Calculated properties

Task: estimate the PBEsol ΔSCF on r2SCAN+rVV10 geometries result for a C atom (in a molecule with no bond to the surface; bonded to H, C and N; 0.6 Å below the adsorbate-free surface's top heavy atom) of intact adsorbed imidazole on amorphous SiO2 with 4.1 Si-CH3 per nm² (coverage 0.69 per nm²) (remark: not checked against measurements; one small patch, and a learned potential made the glass).
Answer: core-level C 1s binding-energy shift (relative to C bonded to H, C and N in gaseous imidazole, 1.37 and 1.37 Å from its heavy neighbours) -1.34 eV